titanium aluminum antimonide (Ti4AlSb) [C2/m, No. 12], (110) surface, 13.6 Å thick by PBEsol -> density of states N(E) averaged over approximately E_F ± 0.2 eV 1.182 states/eV per atom
BiMnSe3 [P21/m] by r2SCAN -> density of states N(E) averaged over approximately E_F ± 0.2 eV 0.384 states/eV per atom, spin polarization near the Fermi level 31.74 %, highest spin moment of any atom 3.609 μ_B
PtCuAl intermetallic [F-43m, No. 216], (110) surface, 6.1 Å thick by r2SCAN+SOC -> density of states N(E) averaged over approximately E_F ± 0.2 eV 0.300 states/eV per atom
BaCaZn2Sn2 intermetallic [P-3m1, No. 164], (11-20) surface, 9.3 Å thick by PBEsol -> density of states N(E) averaged over approximately E_F ± 0.2 eV 0.205 states/eV per atom
RhPd4 [R-3m], (10-11) surface, 4.7 Å film by PBEsol (remark: doubtful: the average over energy may be far from the value at the Fermi level itself, and can even change the other way) -> density of states N(E) averaged over approximately E_F ± 0.2 eV 1.965 states/eV per atom
B2CLu(010) surface [Pbam, No. 55], 13.5 Å thick by r2SCAN -> density of states N(E) averaged over approximately E_F ± 0.2 eV 0.222 states/eV per atom
Ba4AgIn intermetallic [P4/mmm, No. 123], (101) surface, 7.9 Å thick by r2SCAN+SOC -> density of states N(E) averaged over approximately E_F ± 0.2 eV 0.938 states/eV per atom
Nb2Rh intermetallic [I4/mcm, No. 140], (101) surface, 10.0 Å thick by r2SCAN -> density of states N(E) averaged over approximately E_F ± 0.2 eV 1.074 states/eV per atom